First-principles data

Ba1 Fe1 O4 Rb2 in I-4, no. 82 | r²SCAN+U | mean combined spin moment of each Fe atom and the polarization it induces: 4 μB
C14H10O2 in P-1 | r²SCAN+rVV10 | Bader partial charge averaged over C sites: 0.12 e | Bader partial charge averaged over H sites: 0.06 e | Bader partial charge averaged over O sites: -1.17 e
Fe2 Mn4 Sb3 in P-4m2, no. 115 | r2SCAN | Mn 3d partial density of states at the Fermi level per eV per Mn atom: 0.23 | Fe 3d partial density of states at the Fermi level per eV per Fe atom: 0.41 | Sb 5s partial density of states at the Fermi level per eV per Sb atom: 0.005 | Sb 5p partial density of states at the Fermi level per eV per Sb atom: 0.14
Hf1 Pd3 Sb4 Sr2 in P-4m2, no. 115 | r2SCAN | ħω_p: 3.31 eV | root-mean-square Fermi velocity: 4.51 ×10⁵ m/s | ρ0 × λ: 27.8 ×10⁻¹⁶ Ω m² | lowest free-carrier plasma energy: 0.93 eV | largest principal value of ωp: 4.00 eV | ρλ product along the best axis: 20.0 ×10⁻¹⁶ Ω m²